First-principles data

[the RPA on formation and cohesion (on PBE's orbitals)] β-TeO3: RPA formation energy = -0.92 eV/atom, cohesive energy in the random-phase approximation = 3.29 eV/atom [lab value: formation enthalpy = -348 kJ/mol (298 K)]
[the RPA on formation and cohesion (on PBEsol's orbitals)] B2 NiAl (Pm-3m): RPA formation energy = -0.60 eV/atom [lab value: formation enthalpy = -28.1 kcal/mol (298 K)]
[the RPA on formation and cohesion (on PBEsol's orbitals)] half-Heusler MgNiSb: RPA formation energy = -0.45 eV/atom
[the RPA on formation and cohesion (on PBEsol's orbitals)] Ca3SbN (Pm-3m): RPA formation energy = -1.18 eV/atom, cohesive energy in the random-phase approximation = 3.59 eV/atom
[the RPA on formation and cohesion (on PBE's orbitals)] CaNiH3 (Pm-3m): RPA formation energy = -0.39 eV/atom, cohesive energy in the random-phase approximation = 2.90 eV/atom
[the RPA on formation and cohesion (on PBEsol's orbitals)] Li2SrSn (Fm-3m) (remark: from white Sn): RPA formation energy = -0.54 eV/atom
[the RPA on formation and cohesion (on PBEsol's orbitals)] NbBe3 (R-3m): RPA formation energy = -0.24 eV/atom
[the RPA on formation and cohesion (on PBE's orbitals)] LiF (P4_2/mnm): RPA formation energy = -3.10 eV/atom, cohesive energy in the random-phase approximation = 4.16 eV/atom [lab value: LiF (Fm-3m): formation enthalpy = -147.45 kcal/mol (single crystal, 298.15 K), cohesive energy = 849 kJ/mol (enthalpy of atomization)]
[the RPA on formation and cohesion (on PBEsol's orbitals)] La2Pt2Bi (P4/mbm): RPA formation energy = -1.06 eV/atom
[the RPA on formation and cohesion (on PBEsol's orbitals)] Li3Tl (Fm-3m): RPA formation energy = -0.22 eV/atom, cohesive energy in the random-phase approximation = 1.86 eV/atom
[the RPA on formation and cohesion (on PBEsol's orbitals)] chalcopyrite MgSiP2 (I-42d): RPA formation energy = -0.52 eV/atom, cohesive energy in the random-phase approximation = 3.63 eV/atom
[the RPA on formation and cohesion (on PBEsol's orbitals)] Pt3Ge (I4/mcm): RPA formation energy = -0.33 eV/atom
[the RPA on formation and cohesion (on PBEsol's orbitals)] SrZnSi2N4 (P-62c): RPA formation energy = -1.06 eV/atom, cohesive energy in the random-phase approximation = 4.87 eV/atom
[the RPA on formation and cohesion (on PBEsol's orbitals)] Li3InGe2 (I41/amd) (remark: from fcc In): RPA formation energy = -0.24 eV/atom
[the RPA on formation and cohesion (on PBEsol's orbitals)] MgOsGe2 (Cmcm): RPA formation energy = -0.16 eV/atom, cohesive energy in the random-phase approximation = 4.36 eV/atom
[the RPA on formation and cohesion (on PBEsol's orbitals)] TiBeSi (Pnma) (remark: from hcp Ti): RPA formation energy = -0.54 eV/atom
[the RPA on formation and cohesion (on PBEsol's orbitals)] Sr2AuAs (Fm-3m) (remark: from grey As): RPA formation energy = -1.05 eV/atom
[the RPA on formation and cohesion (on PBEsol's orbitals)] YPtGe (P-6m2): RPA formation energy = -1.15 eV/atom
[the RPA on formation and cohesion (on PBEsol's orbitals)] YPdAs (P6_3mc) (remark: from grey As): RPA formation energy = -1.27 eV/atom
[the RPA on formation and cohesion (on PBEsol's orbitals)] Ba3CaNb2O9 (P-3m1): RPA formation energy = -3.17 eV/atom
[the RPA on formation and cohesion (on PBE's orbitals)] monoclinic NaN3: RPA formation energy = 0.04 eV/atom, cohesive energy in the random-phase approximation = 3.83 eV/atom [lab value: NaN3 (R-3m): formation enthalpy = 21.25 kJ/mol (298 K)]
[the RPA on formation and cohesion (on PBE's orbitals)] NaScSe2 (R-3m): RPA formation energy = -1.81 eV/atom, cohesive energy in the random-phase approximation = 4.14 eV/atom
[the RPA on formation and cohesion (on PBEsol's orbitals)] Ca3LaAs3 (R3c) (remark: from grey As): RPA formation energy = -1.37 eV/atom
[the RPA on formation and cohesion (on PBEsol's orbitals)] CaPtSi3 (I4mm): RPA formation energy = -0.60 eV/atom
[the RPA on formation and cohesion (on PBEsol's orbitals)] YPt2Si (Cmcm): RPA formation energy = -1.13 eV/atom
[the RPA on formation and cohesion (on PBEsol's orbitals)] NaCa2In (Fm-3m) (remark: from fcc In): RPA formation energy = -0.25 eV/atom
[the RPA on formation and cohesion (on PBEsol's orbitals)] BaPtSi3 (I4mm): RPA formation energy = -0.62 eV/atom
[the RPA on formation and cohesion (on PBE's orbitals)] NbIr3 (Pm-3m): RPA formation energy = -0.66 eV/atom, cohesive energy in the random-phase approximation = 7.59 eV/atom
[the RPA on formation and cohesion (on PBEsol's orbitals)] RbInSn (P4/nmm) (remark: from fcc In and white Sn): RPA formation energy = -0.27 eV/atom
[the RPA on formation and cohesion (on PBEsol's orbitals)] Ni2ZrAl (Fm-3m) (remark: from hcp Zr): RPA formation energy = -0.59 eV/atom
[the RPA on formation and cohesion (on PBEsol's orbitals)] WC-type VN (P-6m2): RPA formation energy = -1.16 eV/atom, cohesive energy in the random-phase approximation = 6.08 eV/atom [lab value: VN (NaCl type, Fm-3m): cohesive energy = 6.395 eV per atom; VN (face centred cubic, Fm-3m): formation enthalpy = -218 kJ/mol]
[the RPA on formation and cohesion (on PBEsol's orbitals)] NaSrSb (P-62m): RPA formation energy = -0.97 eV/atom, cohesive energy in the random-phase approximation = 2.71 eV/atom